Computed values

Formula & Case & Theory & Remark & Si 2p3/2 core-level binding energy (CLBE, from the surface's pre-adsorption vacuum level, aligned to one measured peak) [eV] & XPS chemical shift of Si 2p3/2 from the substrate component [eV] & Si 2p3/2 XPS shift due to initial-state effects, measured from the substrate's own peak [eV] & Final-state term of ΔEB(Si 2p3/2) relative to the substrate peak [eV] \\
\hline
Si(100)-(2×1) slab with one OH at the same end of every dimer in a row and one H at the opposite end & surface Si atom (bonded to O and 2 Si, and to Br of the adsorbate; 1.5 Å below the adsorbate-free surface's top heavy atom) beside reacted Br2 (split into 2 × Br (on Si)), coverage 0.85 × 10¹⁴ cm⁻² & r2SCAN ΔSCF on r2SCAN+rVV10 geometries & its lab check passed, but had no case like this; the surface is metastable, as it has a lower form; other products may be lower & 105.31 & 1.74 & 1.17 & 0.57 \\